Ti6Co2NiPd3 (space group Cmmm) by optB86b-vdW (remark: doubtful: it includes the strain energy of another functional's geometry) => enthalpy of mixing ΔH_mix from the P4/mmm end members Ti2CoPd and Ti2NiPd 1.293 meV per atom
Ti6CoNi2Pd3 (space group Cmmm) by HSE12 (remark: doubtful: the cell and its end members may not have kept one structure) => enthalpy of mixing ΔH_mix from the P4/mmm end members Ti2CoPd and Ti2NiPd 8.667 meV per atom